gaseous AlF3(PMe3), name: trifluoro(trimethylphosphine)aluminium by ωB97M-V//ωB97X-D3(BJ) (remark: not checked against measurements; the ion is at best metastable) => negative-ion vertical detachment energy (ion made up of loosely held fragments) 2.30 eV
gaseous InMe(NH3), name: ammine(methyl)indium by CCSD(T)//ωB97X-D3(BJ) (remark: not checked against measurements; the ion is at best metastable) => negative-ion vertical detachment energy (ion made up of loosely held fragments) 0.25 eV
gaseous Ge(OH)(dmamp), name: (1-dimethylamino-2-methyl-2-propoxo)(hydroxo)germanium by PBE0-D3(BJ)//ωB97X-D3(BJ) (remark: not checked against measurements; the ion is at best metastable) => VDE of the rearranged anion 0.63 eV
gaseous CoMe(CO)4, name: tetracarbonyl(methyl)cobalt by PBE0-D3(BJ)//ωB97X-D3(BJ) (remark: not checked against measurements) => VDE of the rearranged anion 2.45 eV
gaseous CoFCl2, name: dichlorofluorocobalt by B2GP-PLYP-D3(BJ)//ωB97X-D3(BJ) (remark: not checked against measurements; not a one-electron transition, so may not be a spectrum's first strong band) => vertical detachment energy (VDE) of the anion 4.93 eV
gaseous Fe(iPr-amd), name: (N,N'-diisopropylacetamidinato)iron by PBE0-D3(BJ)//ωB97X-D3(BJ) (remark: not checked against measurements) => vertical detachment energy (VDE) of the anion 0.47 eV
gaseous Rh(OH), name: hydroxorhodium by CCSD(T)//ωB97X-D3(BJ) (remark: not checked against measurements; a ground state's spin is unsure; not a one-electron transition, so may not be a spectrum's first strong band) => vertical detachment energy (VDE) of the anion 1.18 eV
gaseous VF4, name: vanadium tetrafluoride by r2SCAN-D4//ωB97X-D3(BJ) (remark: not checked against measurements) => vertical detachment energy (VDE) of the anion 3.26 eV
gaseous PtI3, name: platinum triiodide by PBE0-D3(BJ)//ωB97X-D3(BJ) (remark: not checked against measurements; includes a large, rough spin-orbit shift; probably a little low, as the bonds to iodine come out too short) => vertical detachment energy (VDE) of the anion 3.72 eV
gaseous Os(OH)2, name: dihydroxoosmium by CCSD(T)//ωB97X-D3(BJ) (remark: not checked against measurements) => vertical detachment energy (VDE) of the anion 2.24 eV
gaseous ReO, name: rhenium monoxide by PBE0-D3(BJ)//ωB97X-D3(BJ) (remark: not checked against measurements) => vertical detachment energy (VDE) of the anion 1.63 eV
gaseous InMe3(OMe2), name: (dimethyl ether)trimethylindium by PBE0-D3(BJ)//ωB97X-D3(BJ) (remark: not checked against measurements; the ion is at best metastable) => negative-ion vertical detachment energy (ion made up of loosely held fragments) 1.08 eV
gaseous SOBr2, name: thionyl bromide by CCSD(T)//ωB97X-D3(BJ) (remark: not checked against measurements; spin-contaminated) => vertical detachment energy (VDE) of the anion 4.70 eV
gaseous W(OH)3, name: trihydroxotungsten by ωB97M-V//ωB97X-D3(BJ) (remark: not checked against measurements) => vertical detachment energy (VDE) of the anion 1.02 eV
gaseous BMe3(OH2), name: aquatrimethylboron by ωB97M-V//ωB97X-D3(BJ) (remark: not checked against measurements; spin-contaminated; the ion is at best metastable) => negative-ion vertical detachment energy (ion made up of loosely held fragments) 3.42 eV
gaseous ScCl2, name: scandium dichloride by r2SCAN-D4//ωB97X-D3(BJ) (remark: not checked against measurements; an electronic state is unsure; not a one-electron transition, so may not be a spectrum's first strong band) => vertical detachment energy (VDE) of the anion 1.45 eV